Computed values

| Formula | System | Method | Remark | q_Bader of the reacting Ru atom at the transition state [e] | q_Bader of the reacting C atom at the transition state [e] | q_Bader of the reacting H atom at the transition state [e] |
|---|---|---|---|---|---|---|
| Ru (0001), bare | reaction CoCp(CO)2 → C7H4CoO2* + H* (by C-H scission; CoCp(CO)2 = dicarbonyl(cyclopentadienyl)cobalt) at a full inhibitor layer of acetylacetone (enol) (bound by Hacac → C5H7O2* + ½ H2; 2.5 per nm²), surface cell area 1.57 nm² | r2SCAN+rVV10 | the inhibitors move aside, over an unknown barrier | 0.09 | -0.20 | -0.02 |